DFT results

Ta$_2$CaN$_3$(11$\bar{2}$0) (P6$_3$/mcm) by r²SCAN → work function 3.13 eV